DFT results

compound, symmetry, method, result
F6HgSn, "R-3, rhombohedral", PET-MAD-S 1.6 (machine-learned potential), lowest zone-center optical phonon frequency (negative if imaginary) 85.14 cm-1
AsCl5Fr2, "I4mm, tetragonal", r2SCAN+SOC, formation energy from the elements -1.57 eV/atom